DFT results

r2SCAN+SOC run on orthorhombic CdCu2SiSe4 [Pmn2_1], Sn_Si center, 1-in-4 replacement finished: theoretical max. energy gap near EF = 0.535 eV, theoretical E_gap (HOMO-LUMO) = 0.535 eV
HSE06 run on monoclinic ScYLa2O6 [Pm], neutral V_La center (site 2 of 2), cell size N_atoms = 30 finished: theoretical max. energy gap near EF = 3.322 eV, theoretical E_gap (HOMO-LUMO) = 2.105 eV, net spin magnetisation per cell = 1 Bohr magnetons, largest single-site spin moment (m_max) = 0.719 Bohr magnetons